Within LDA, a two-dimensional crystal of C (+1% biaxial strain in its plane) is found to have a workfunction of 4.71 eV.
Within HSE06@PBE, scheelite-type HfGeO4 (+1.5% uniaxial strain along [110]) is found to have a calculated minimum direct band gap of 5.840 eV.
orthorhombic MoW [Cmmm, #65] (-3.6% biaxial strain in the (001) plane, other dimensions held) was studied in MACE-MPA-0 (machine-learned potential), where its lowest ω_opt(Γ) (< 0 if imaginary) equals 174.9 cm⁻¹.
cubic ZrMg4N4 [P-43m, #215] was studied in r2SCAN+rVV10, where its volume per atom equals 13.1 Å3/atom.
HfW3Mo2N6 [C2/m] was studied in GGA-PBE, where its minimum distance from Mo to its nearest neighbors equals 2.173 Å and its largest Mo–ligand distance in the first coordination shell equals 2.277 Å.
Within rigid-ion Morse (force field), tetragonal Zn2SiO4 [I-42d, #122] (+6.75% shear strain between [110] and [001]) is found to have an energy relative to the unstrained structure of 11.82 meV atom⁻¹ and a τ_shear of 4.930 GPa.
rhombohedral V3AsO7 [R3m, #160] was studied in PBE+U, where its volume per atom equals 12.9 Å3/atom.
Within BLYP, orthorhombic SiO2 [Fddd, #70] is found to have a hole eff. mass (directional harmonic avg.) of 2.463 mₑ.